Calculated properties

crystal  space group  experimental value  theory  net magnetic moment [μB/atom]
FeF$_{2}$ (ferrous fluoride)  Pbca, #61  FeF2 (amorphous): saturation moment per atom = 1.3 μB (film, approximate; saturated at high field, below 21 K, magnetization)  GGA-PBE  0.00